Simulation summary

According to DFT (r2SCAN), P on Si's site in beta-Si3N4 (P63/m) (net spin 0 μB at charge -1 and 1 μB at charge -2) (remark: it has rearranged away from the named sites; one charge is never the lowest (negative U); this method missed its lab check) has a (1-/2-) level relative to the valence band maximum of 4.53 eV and a (1-/2-) level's depth below the conduction band minimum of 0.46 eV.